Simulation summary

mercury(II) chromate (#14) by r²SCAN -> enthalpy of formation -1.33 eV/atom
Cr2GaGe (Pmm2) by r²SCAN -> enthalpy of formation -0.02 eV/atom